{"compound": "Al5 Ga4 Zn1", "space_group": "P-1, no. 2", "system": "tin dopant on a gallium site (SnGa) (site 2 of 2), 1 in 20", "method": "HSE06", "density of states within about 0.4 eV of the Fermi level [states/eV per atom]": 0.323}
{"compound": "Pt3 S8 Sn1", "space_group": "P2/m, no. 10", "method": "PET-MAD-S 1.6 (machine-learned potential)", "remark": "doubtful: it includes the strain energy of another functional's geometry", "formation energy [eV/atom]": -0.5}
{"compound": "Ge6 Se8 Sn1", "system": "neutral germanium monovacancy (VGe) in a sheet, 30-atom cell", "method": "HISS", "ionization energy [eV]": 6.0}
{"compound": "ordered In0.375Al0.625P", "space_group": "R3m, no. 160", "system": "neutral phosphorus monovacancy (VP) (site 6 of 8), 48-atom cell", "method": "r2SCAN+D3(BJ)", "net spin moment of the cell [μB]": 1, "largest spin moment on one atom [μB]": 0.127}
{"compound": "double perovskite strontium aluminum tantalate", "system": "zinc dopant on a tantalum site (ZnTa), 1 in 4", "method": "r2SCAN", "remark": "doubtful", "net spin moment of the cell [μB]": 3}
{"compound": "ordered Mg0.4Zn0.2Cd0.4O", "space_group": "Cm, no. 8", "method": "r2SCAN", "mean electron effective mass [m_e]": 0.24}
{"compound": "orthorhombic CuGeO3", "space_group": "Pmma", "system": "Ru substituting for Ge, 25% Ru", "method": "rVV10", "remark": "not the ground state; doubtful: the moment doesn't fit the electron count, so bands are partly filled on this k-mesh", "net spin moment of the cell [μB]": 1.532, "largest spin moment on one atom [μB]": 0.318}
{"compound": "CaNi3Si2", "space_group": "P6/mmm", "system": "Zn substituting for Si, 1 in 12", "method": "HSE06", "substitution energy [eV]": 0.9}
{"compound": "Ge1 Ir1 Mg1", "space_group": "P-62m, no. 189", "system": "gallium dopant on a germanium site (GaGe) (next to 3 Ir and 6 Mg), 1 in 9", "method": "LDA", "density of states within about 0.4 eV of the Fermi level [states/eV per atom]": 0.330}
{"compound": "monoclinic gallium sesquiselenide", "system": "titanium dopant on a gallium site (TiGa) (site 2 of 2), 1 in 12", "method": "CAM-B3LYP", "computed gap between filled and empty levels [eV]": 4.763, "net spin moment of the cell [μB]": 1, "largest spin moment on one atom [μB]": 0.863}
{"compound": "ordered Cd0.75Zn0.25S0.5Te0.5", "space_group": "P3m1, no. 156", "system": "neutral cadmium monovacancy (VCd) (site 3 of 3), 32-atom cell", "method": "HSE06", "remark": "doubtful: the moment doesn't fit the electron count, so bands are partly filled on this k-mesh", "computed widest gap near the Fermi level [eV]": 1.192, "computed gap between filled and empty levels [eV]": 0.000, "net spin moment of the cell [μB]": 0.999, "largest spin moment on one atom [μB]": 0.150}
{"compound": "Ag4 Mg6 Y1", "space_group": "P-6m2, no. 187", "system": "neutral magnesium monovacancy (VMg) (4-fold site), 33-atom cell", "method": "r2SCAN", "mean outward shift of the defect site's first shell of neighbours [Å]": -0.340, "largest shift of a host atom [Å]": 0.639}
{"compound": "hafnium germanate", "space_group": "P-42_1m, no. 113", "method": "r2SCAN", "hole mass (harmonic mean over directions) [m_e]": 1.997}
{"compound": "Hf5 W1", "space_group": "Cmmm, no. 65", "method": "HSE06", "computed band gap [eV]": 0.0}
{"compound": "In3 Sc1 Se6 Y2", "space_group": "C2/m, no. 12", "system": "gadolinium dopant on an yttrium site (GdY), 1 in 6", "method": "PBEsol", "remark": "doubtful", "computed gap between filled and empty levels [eV]": 0.139}
{"compound": "Li6BiSb", "space_group": "C2/m", "method": "SevenNet-l3i5 (machine-learned potential)", "highest zone-centre vibration of the computed cell [cm⁻¹]": 400.6, "energy of mixing from Li3Bi and Li3Sb in the P63/mmc structure [meV/atom]": 0.637}
{"compound": "Br2 I1 V1", "space_group": "Cmcm, no. 63", "system": "selenium dopant on a bromine site (Se_Br), 1 in 16", "method": "MVS", "density of states within about 0.4 eV of the Fermi level [states/eV per atom]": 0.574, "spin polarisation near the Fermi level [%]": 99.50, "net spin moment of the cell [μB]": 15.01, "largest spin moment on one atom [μB]": 1.890}
{"compound": "Au4 Ni1 Sn10", "space_group": "R-3m, no. 166", "method": "r2SCAN", "density of states within about 0.4 eV of the Fermi level [states/eV per atom]": 0.436}
{"compound": "Al1 Ni4 Zn1 Zr2", "space_group": "P-3m1, no. 164", "system": "(10-10) surface, 7.0 Å film", "method": "HISS", "computed band gap [eV]": 0.0}
{"compound": "LaSnSe", "space_group": "I4/mmm", "system": "neutral Se vacancy, 30-atom cell, from the pure elements", "method": "rev-vdW-DF2", "remark": "doubtful: it includes the strain energy of another functional's geometry", "formation energy [eV]": 3.4}
{"compound": "ordered Hg0.5Zn0.5S", "space_group": "Pna2_1, no. 33", "system": "(010) surface, 11.9 Å film", "method": "HSE06", "electron affinity [eV]": 4.2}
{"compound": "ferroelectric LiNbO3", "space_group": "R3c", "system": "Gd substituting for Nb, 1 in 8", "method": "r2SCAN", "net spin moment of the cell [μB]": 5, "largest spin moment on one atom [μB]": 6.691}
{"compound": "Fe3 Ga1", "space_group": "Pm-3n, no. 223", "system": "lead dopant on a gallium site (PbGa), 1 in 8", "method": "r2SCAN", "remark": "doubtful", "net spin moment of the cell [μB]": 59.34}
{"compound": "Be6 Nb8 V1", "space_group": "Pm, no. 6", "system": "far pair", "method": "PET-OMAD-S (machine-learned potential)", "interaction energy of the pair (negative for attraction) [eV]": 0.130}